First-principles data

Cu3TeSe4 (Cmmm) by r2SCAN+rVV10 -> mean ε2 of the transitions between bands from 800 to 2500 nm 51.1, mean absorption of a small sphere in water from 700 to 1350 nm 3.6 μm² per μm³, mean absorption of a small sphere in water from 400 to 700 nm 20.8 μm² per μm³